Calculated properties

[PBEsol on rescaled r²SCAN geometries] Ru2Al3 in I4/mmm, interstitial N, under 1 bar each of NH3 and H2, if no compound forms (remark: not checked against measurements): log10 of the nitrogen solubility (atoms per host atom) at 100 °C = -14.9, log10 of the nitrogen solubility (atoms per host atom) at 400 °C = -7.9, log10 of the nitrogen solubility (atoms per host atom) at 800 °C = -4.5
[HSE06 ΔSCF on r²SCAN geometries] amorphous In-Ga-Zn oxide (In:Ga:Zn = 1:1:4), Zn atom (neighbours O at 1.92, 1.96 and 1.98 Å; H at 1.74 Å; nearest metal Zn at 2.80 Å; 1.74 Å from the defect) at an O vacancy holding one H (charge +1; as H on metal; the missing O was bonded to 4 Zn; nearest metals Zn at 2.0 Å, Zn at 2.0 Å, Zn at 2.0 Å, Zn at 3.0 Å and Zn at 3.4 Å) (remark: not checked against measurements; a learned potential made the glass; without the cell's charged background, about 0.2 eV higher per unit of positive charge): ΔEB(Zn 2p) with respect to the pristine-film Zn average = 0.33 eV
[RPBE] theta-phase CuAl₂, (112)[11̄0] symmetric tilt GB, Si on Al site, 0.83 nm² per solute atom (remark: not checked against measurements; the fracture surfaces are metastable): free-surface minus interface segregation energy per solute atom (Rice-Wang, negative = embrittling), with the most stable site on either fracture surface = -0.67 eV
[rev-vdW-DF2//r²SCAN+rVV10] clean Si(001)-(2×1) surface, reaction Si2Cl6(g) → Si2Cl5* + Cl* (dissociative adsorption; the two halves go to the two atoms of one dimer) at whichever two nearby dimer atoms give the lowest path (bare Si and bare Si), 2.36 nm² slab cell (remark: r2SCAN+rVV10 missed its lab check on barriers; a lower path may exist): energy barrier measured from the adsorbed state = 0.39 eV, TS energy vs. separated reactants = -0.23 eV, energy barrier of the reverse step = 2.23 eV, overall reaction barrier, maximum energy rise from any state to a subsequent state = 0.39 eV
[optB88-vdW//rev-vdW-DF2] SiF₂I adsorption on Ni-terminated δ-Ni₂Si(100), axes ordered b < a < c (remark: the same calculation in rev-vdW-DF2 missed its lab check; a bond is so stretched that an adsorbate may be little more than its pieces): ΔEf [HF(g)/SiH₄(g)/HI(g)/H₂(g) reference] = -5.24 eV
[r²SCAN+rVV10] vacuum-separated HfO₂ (111) slab containing 5 cation planes and constructed from the non-centrosymmetric orthorhombic structure (space group Pca2_1), c as the polar axis, lateral cell dimensions optimized, areas of the unrelaxed slab, no adsorbates (remark: not checked against measurements): out-of-plane distance between metal-ion layers 1 and 2, numbered from the positively poled face = 2.980 angstrom, out-of-plane distance between metal-ion layers 2 and 3, numbered from the positively poled face = 2.991 angstrom, out-of-plane distance between metal-ion layers 3 and 4, numbered from the positively poled face = 2.992 angstrom, out-of-plane distance between metal-ion layers 4 and 5, numbered from the positively poled face = 2.980 angstrom
[TASK on r²SCAN geometries] bulk SnO₂ (P42/mnm) in which Ti substitutes for 6.25 mol% of the Sn (dopant density 1.7×10²¹ cm⁻³), neutral dopants on a regular lattice, r2SCAN cell of the dopant-free crystal, SOC off (remark: not checked against measurements): ΔE_VBM (doped minus undoped, host cores aligned) = 0.053 eV, retained spectral weight at the valence band maximum (VBM) = 99 %, Ti share of the VB edge = 0.0 %, dopant-induced CB edge shift (host-core reference) = 0.219 eV, spectral weight PKm(k) of the conduction band edge state = 92 %, titanium character of the conduction band edge = 1.2 %
[PBE0-D3(BJ)//ωB97X-D3(BJ)] product complex of the gas-phase protolysis Mo(CH2CHCH2)Cp(CO)2 + HI → MoCpI(CO)2 + CH3CHCH2, singlet spin state (remark: not checked against measurements): enthalpy change from the free reactants at 298 K = -91.1 kJ/mol
[B2GP-PLYP-D3(BJ)//ωB97X-D3(BJ)] gaseous AlCl(NH2)2, name: diamidochloroaluminium (remark: not checked against measurements): adiabatic ionization potential = 9.43 eV
[r²SCAN ΔSCF on HSE06 geometries] amorphous SiO₂ with an orthorhombic Hf₀.₅Zr₀.₅O₂(100) overlayer, O atom (bonded to 2 Hf at 2.09 to 2.10 Å and 1 Zr at 2.21 Å; 0.3 Å from the defect's centre; 5.5 Å into the orthorhombic Hf0.5Zr0.5O2 from the interface) at an O vacancy (charge +2; 5.7 Å into the orthorhombic Hf0.5Zr0.5O2 from the interface) in a stack (remark: atoms' shifts narrowly missed their lab check; one small model of the interface; the alloy is an ordered stand-in; atoms move off their sites; the defect has rebonded away from its first site): O 1s BE shift vs. the same atom without the defect = 1.09 eV
[hybrid DFT (HSE06)] Ba3Al2Ge2 in Immm, r2SCAN structure, axes a < b < c: Sharvin conductance per unit area through the (001) plane = 0.0445 ×10¹⁵ S/m², Sharvin conductance per unit area through the (100) plane = 0.226 ×10¹⁵ S/m², Sharvin conductance per unit area through the (010) plane = 0.161 ×10¹⁵ S/m², Sharvin conductance per unit area through the (110) plane = 0.214 ×10¹⁵ S/m², Sharvin conductance per unit area through the (101) plane = 0.221 ×10¹⁵ S/m², Sharvin conductance per unit area through the (011) plane = 0.156 ×10¹⁵ S/m²
[B2GP-PLYP-D3(BJ)//ωB97X-D3(BJ)] the gas-phase ion-pair formation e⁻ + AsF2 → AsF⁺ + F⁻ + e⁻ (remark: not checked against measurements): thermochemical threshold at 0 K = 10.46 eV
[scalar-relativistic r²SCAN] Hf–Pb pair (neutral atoms, isolated), lowest state identified, spin-unrestricted SCF: mean-square total spin ⟨S²⟩ at a distance of 1 Å = 2.01, mean-square total spin ⟨S²⟩ at a distance of 1.1 Å = 2.01, mean-square total spin ⟨S²⟩ at a distance of 1.2 Å = 6.01, mean-square total spin ⟨S²⟩ at a distance of 1.3 Å = 2.01, mean-square total spin ⟨S²⟩ at a distance of 1.4 Å = 2.01, mean-square total spin ⟨S²⟩ at a distance of 1.5 Å = 2.02
[hybrid DFT (HSE06)] low quartz (SiO₂), phosphorus-for-silicon substitution adjacent to a silicon-site vacancy (PSi–VSi), charge 0, spin 1/2, about C1 symmetry, nucleus: P with 4 O at 1.45 to 1.58 Å, part of the defect, 3.87 Å from the atom with the most spin: spin density integrated over the atom's Voronoi cell = 0.000 electrons
[PBEsol on r²SCAN geometries] Ru in P6₃/mmc, No. 194, Cu replacing Ru at the I1 fault, (0001) plane, (remark: not checked against measurements; the reference site may not be converged): segregation energy at the site closest to the fault plane (negative = bound) = -0.244 eV
[r²SCAN on r²SCAN+rVV10 geometries] (0001) face of wurtzite-structure ZnO after hydroxylation, carrying 5.6 OH bridges per nm², adsorbed product of the step O-H* + InMe3 → O-InMe2* + CH4, coverage 0.92 × 10¹⁴ cm⁻² (remark: the slab has an unscreened polarization field; the product may have lower forms): ΔE_vac (adsorbate-covered minus adsorbate-free surface) = 1.02 eV
[r²SCAN-D4//ωB97X-D3(BJ)] gas-phase reaction e + NbOF₂ → NbF₂ + O⁺ + 2e (remark: not checked against measurements): thermochemical threshold at 0 K = 21.05 eV
[RPBE//rev-vdW-DF2] dissociation of adsorbed CH₃C(CH₂)OH into adsorbed CH₃C(CH)OH and H on the Al/Rh-terminated RhAl(110) surface: reaction barrier measured from the adsorbed reactant = 0.56 eV, transition-state energy relative to the gas-phase reactant = 0.53 eV
[PBEsol ΔSCF on r²SCAN+rVV10 geometries] clean β-Si₃N₄(0001) surface, surface Si atom (bonded to 3 N, and to C of the adsorbate; 0.3 Å below the adsorbate-free surface's top heavy atom; one of 2 alike) beside intact adsorbed pyridine, coverage 0.67 × 10¹⁴ cm⁻² (remark: its lab check passed, but had no case like this; the surface is metastable, as it has a lower form): Si 2p3/2 core ionization energy (relative to the vacuum level of the surface with no adsorbate, calibrated using one experimental peak) = 106.78 eV, Si 2p3/2 binding energy shift relative to the substrate peak = 0.06 eV
[optB88-vdW//rev-vdW-DF2] CH₃CH(CH₃)NCHCNCH(CH₃)CH₃ on Co/Si-terminated CoSi(100) (remark: the same calculation in rev-vdW-DF2 missed its lab check): reaction energy to form it from the gases CH₄, NH₃ and H₂ = 5.43 eV
[r²SCAN ΔSCF on r²SCAN+rVV10 geometries] clean AlN(101̄0) surface, C atom (bonded to 3 H and N; one of 2 alike) of intact adsorbed SiMe3(NMe2), coverage 1.08 × 10¹⁴ cm⁻² (remark: its lab check passed, but had no case like this; at best metastable, as a reacted form is lower): C 1s core ionization energy (relative to the vacuum level of the surface with no adsorbate, calibrated using one experimental peak) = 290.95 eV
[ωB97M-V/SMD//B3LYP-D4] Si cluster model SiH(SiH₃)(OH)-SiH₃ undergoing Si-Si oxidation by aqueous peroxyacetic acid, stepwise oxidation mechanism, 3 additional explicit waters, etchant concentration 1 mol/L (remark: this method missed its lab check): Eel(reactant complex) − Eel(separated reactants) = -40.0 kJ/mol, Eel(TS1) − Eel(separated reactants) for Si–O bond formation with 2 H transfers = 13.4 kJ/mol, relative electronic energy of the adduct intermediate (separated reactants set to zero) = 5.5 kJ/mol, electronic energy of the second transition state relative to the separated reactants (Si-O forms, Si-Si breaks and O-O breaks) = 22.7 kJ/mol, Eel(product complex) − Eel(separated reactants) = -575.5 kJ/mol
[rev-vdW-DF2] C2 adspecies on the Al termination of RuAl(100) (remark: this method missed its lab check): formation energy w.r.t. CH₄(g) + H₂(g) = 3.93 eV
[DFT (r2SCAN)] amorphous InGaZnO4, Zn atom (bonded to 4 O and 1 H; to 4 O without the defect; 1.83 Å from the defect) at interstitial H (charge -1; as H on metal; nearest metals Ga at 1.6 Å, Zn at 1.8 Å, Ga at 2.9 Å, In at 3.0 Å and Ga at 3.2 Å) (remark: not checked against measurements; a learned potential made the glass; usually not the lowest form at this charge; without the cell's charged background, about 0.2 eV higher per unit of positive charge; with the core hole its sign may differ): initial-state zinc 1s core-electron binding energy minus its mean value in the film without defects = 0.13 eV, defect-induced initial-state shift in the Zn 1s binding energy of the same atom = 0.01 eV
[RPBE//r²SCAN+rVV10] fluorinated α-Al₂O₃(0001) with a bridging F coverage of 15.3 per nm², in which 0.7 O per nm² have been replaced by 2 F each, lateral cell area of 1.37 nm² (remark: a rebuilt layer, which a real surface needn't reach): vacuum-level shift ΔE_vac from the unmodified surface, with the slab-interior potential as reference = -0.01 eV
[DFT (r2SCAN)] B-Ta2O5 in C2/c, Sn on Ta's site (remark: this charge state isn't settled): Q_Bader(Sn), q = +1 = 2.64 e
[r²SCAN with half a core hole] a-In–Ga–Zn–O with cation ratio In:Ga:Zn = 2:2:1, O atom (of a hydroxyl; neighbours Ga at 1.99 Å (which has 4 O), In at 2.24 Å (6 O), In at 2.25 Å (6 O); H at 0.988 Å; 0.99 Å from the defect) at interstitial H (charge +1; as a hydroxyl; nearest metals In at 2.6 Å, Ga at 2.6 Å, In at 2.7 Å, Ga at 2.7 Å and Ga at 3.0 Å), 1 eV line broadening, absolute energy scale set by the measured peak of ZnO (remark: not checked against measurements; a learned potential made the glass): σ_peak (O K-edge absorption, 1st of 3 peaks) = 0.97 Mb, σ_peak (O K-edge, 2nd of 3 peaks) = 1.31 Mb, O K-edge XANES peak cross-section (peak 3 of 3) = 1.35 Mb
[RPBE//rev-vdW-DF2] O atom transfer from adsorbed CH₃O to the Si-terminated C54-TiSi₂(111) surface, leaving CH₃*: reaction barrier measured from the adsorbed reactant = 1.38 eV
[rev-vdW-DF2//r²SCAN+rVV10] amorphous TiO₂ surface with an OH density of 4.1 nm⁻², reaction O-H* + Ti(NMe2)4 → O-Ti(NMe2)3* + HNMe2 (Ti(NMe2)4 = tetrakis(dimethylamido)titanium) at a full inhibitor layer of bis(dimethylamino)dimethylsilane (bound by SiMe2(NMe2)2 + H* → SiC4H12N* + C2H7N; 2.0 per nm²), lateral cell area: 1.46 nm² (remark: not checked against measurements; one patch of a glass that a learned potential made): apparent activation energy relative to the separated reactants = -0.27 eV, reaction barrier from the adsorbed state = 0.50 eV, reaction energy to the adsorbed products, relative to the separated reactants = -0.44 eV, overall energy change of reaction from isolated reactants to isolated products = -0.74 eV
[ωB97M-V//ωB97X-D3(BJ)] SH⁻(g) → S⁻(g) + H(g) (remark: not checked against measurements): fragmentation energy at 0 K = 3.81 eV
[DFT (PBEsol)] B solute atom at the [11̄0]-axis Σ11 symmetric tilt CSL boundary on the (113) plane of fcc Rh, 0.84 nm² per solute atom (remark: only its sign in r2SCAN was checked against measurements): free-surface minus interface segregation energy per solute atom (Rice-Wang, negative = embrittling), with the most stable site on either fracture surface = -0.03 eV
[r²SCAN-D4//ωB97X-D3(BJ)] gas-phase reaction e + SiF(NH₂) → Si(NH₂) + F⁺ + 2e (remark: not checked against measurements): thermochemical threshold at 0 K = 23.74 eV